DFT results

Formula	Symmetry	Case	Method	Remark	Result	experiment
RuCoGa2	P4/mmm	on the lattice of RuPtGa2	LDA	-	near-Fermi-level density of states (DOS, window half-width ≈ 0.2 eV) 0.710 states/eV per atom; average Fermi velocity 3.364 10⁵ m/s; spin polarization near the Fermi level -29.50 %; maximum local spin moment 0.304 μ_B	-
tetragonal LaTi2Ir3	P4/mmm, #123	-	HSE06	doubtful	near-Fermi-level density of states (DOS, window half-width ≈ 0.2 eV) 0.131 states/eV per atom	-
tetragonal Ga3PAs2	I4/mmm, #139	with the lattice vectors of In3PAs2	PBEsol	-	near-Fermi-level density of states (DOS, window half-width ≈ 0.2 eV) 0.641 states/eV per atom	-
TiPtPd2	P4/mmm	-	vdW-DF2	doubtful: the average over energy may be far from the value at the Fermi level itself, and can even change the other way	near-Fermi-level density of states (DOS, window half-width ≈ 0.2 eV) 0.675 states/eV per atom; average Fermi velocity 1.979 10⁵ m/s	-
tetragonal CrRh4	I4/mmm, #139	-	MS-B86bl	-	near-Fermi-level density of states (DOS, window half-width ≈ 0.2 eV) 1.111 states/eV per atom	-
PdAuAgIn	Pmmm	-	LDA	-	near-Fermi-level density of states (DOS, window half-width ≈ 0.2 eV) 0.412 states/eV per atom; average Fermi velocity 7.555 10⁵ m/s	-
TaTiSb	P4/nmm	-	r2SCAN	-	near-Fermi-level density of states (DOS, window half-width ≈ 0.2 eV) 0.656 states/eV per atom; Drude plasma energy ħω_p averaged over directions 4.255 eV; basal-plane Drude plasma energy ħω_p 4.811 eV; free-carrier plasma energy in the c direction 2.830 eV; (ρλ)_avg over directions 12.61 10⁻¹⁶ Ω m²; (ρλ)_ab 9.947 10⁻¹⁶ Ω m²	-
cubic Zn2Sn	Fm-3m, #225	-	MS-B86bl	-	near-Fermi-level density of states (DOS, window half-width ≈ 0.2 eV) 0.267 states/eV per atom; average Fermi velocity 11.48 10⁵ m/s	-
Ru6ZnSi	P4/mmm	on the lattice of Fe6ZnSi	PBEsol	doubtful: it relaxed to a cell whose proportions differ from the given one's by over 8%	near-Fermi-level density of states (DOS, window half-width ≈ 0.2 eV) 0.969 states/eV per atom	-
hexagonal Zr2PdN	P6_3/mmc, #194	-	LDA	-	near-Fermi-level density of states (DOS, window half-width ≈ 0.2 eV) 0.815 states/eV per atom	-
tetragonal Ti4PtPd	P4/mmm, #123	-	r2SCAN	-	near-Fermi-level density of states (DOS, window half-width ≈ 0.2 eV) 0.553 states/eV per atom	-
tetragonal Hf2GeAs3	P-4m2, #115	-	HSE06	-	near-Fermi-level density of states (DOS, window half-width ≈ 0.2 eV) 0.259 states/eV per atom	-
trigonal Ag3CuAl6	P-3m1, #164	-	TM	-	near-Fermi-level density of states (DOS, window half-width ≈ 0.2 eV) 0.260 states/eV per atom	-
hexagonal ordered W0.8Mo0.2N	P-6m2, #187	-	r2SCAN-L	-	near-Fermi-level density of states (DOS, window half-width ≈ 0.2 eV) 0.585 states/eV per atom	-
Ca3Mg	P-6m2	-	LDA (VWN)	-	near-Fermi-level density of states (DOS, window half-width ≈ 0.2 eV) 1.286 states/eV per atom	-
monoclinic ordered NiTe0.25S0.75	Pm, #6	ε_[100] = +1.5%, uniaxial	rVV10	-	near-Fermi-level density of states (DOS, window half-width ≈ 0.2 eV) 0.807 states/eV per atom; total energy per atom referenced to zero strain 1.025 meV per atom; uniaxial stress (tension positive) 1.150 GPa	-
ZrTiCu2Si4	P4mm	-	LDA	-	near-Fermi-level density of states (DOS, window half-width ≈ 0.2 eV) 0.442 states/eV per atom	-
tetragonal BaSr2In	I4/mmm, #139	-	HSE06	-	near-Fermi-level density of states (DOS, window half-width ≈ 0.2 eV) 0.706 states/eV per atom; G_H 10.03 GPa; Hill Young's modulus E_H 24.75 GPa; C11 31.16 GPa; C12 5.98 GPa; C13 11.86 GPa	-
tetragonal LaCoCd5	P4/mmm, #123	-	PBEsol	-	near-Fermi-level density of states (DOS, window half-width ≈ 0.2 eV) 1.011 states/eV per atom; spin polarization near the Fermi level -19.62 %; G_H 17.62 GPa; Hill Young's modulus E_H 48.35 GPa; C11 81.28 GPa; C12 48.15 GPa	-
D019 Fe3Ga	P63/mmc	+0.8% biaxial strain in the (10-10) plane	HSE06	-	near-Fermi-level density of states (DOS, window half-width ≈ 0.2 eV) 0.396 states/eV per atom; spin polarization near the Fermi level -29.81 %; maximum local spin moment 3.095 μ_B	unstrained Fe3Ga (Fm-3m): ordered moment = 2.18 μB (for Fe, 298 K, site D)
Zr4PdAg	Cmmm	-	HISS+SOC	-	near-Fermi-level density of states (DOS, window half-width ≈ 0.2 eV) 0.354 states/eV per atom	-
monoclinic Mn2VO4	C2/m, #12	with the lattice vectors of Zn2VO4	rMS-RPBEl	-	near-Fermi-level density of states (DOS, window half-width ≈ 0.2 eV) 0.173 states/eV per atom; spin polarization near the Fermi level 100 %; maximum local spin moment 4.257 μ_B	-
AgAs3	R-3m	-	r2SCAN	-	near-Fermi-level density of states (DOS, window half-width ≈ 0.2 eV) 0.470 states/eV per atom; average Fermi velocity 8.995 10⁵ m/s	-
tetragonal Mg3HfPd4	P4/mmm, #123	-	TPSS	-	near-Fermi-level density of states (DOS, window half-width ≈ 0.2 eV) 0.507 states/eV per atom	-